DFT results

| Formula | Case | Functional | Remark | Result |
|---|---|---|---|---|
| clean Cu(111) surface | Cl atom (bonded to 3 Cu of the surface) of reacted SiCl2 (split into ClSi (on Cu) and Cl (on Cu)), surface coverage 1.14 nm⁻² | RPBE ΔSCF on r²SCAN+rVV10 geometries | its lab check passed, but had no case like this; other products may be lower | Cl 2p3/2 core-level binding energy relative to EF (calibrated against one experimental peak) 198.40 eV |
| hydroxylated m-HfO2(-111) with terminal and bridging OH coverages of 2.3 and 2.3 nm⁻² | Cl atom (in Cl3Ti; bonded to Ti, and to Hf of the surface; one of 2 alike) of the adsorbed product of the step O-H* + TiCl4 → O-TiCl3* + HCl, surface coverage 0.76 nm⁻² | r²SCAN ΔSCF on r²SCAN+rVV10 geometries | its lab check passed, but had no case like this; the product may have lower forms | Cl 2p3/2 binding energy (referenced to the vacuum level of the adsorbate-free surface, calibrated to one measured line) 203.93 eV |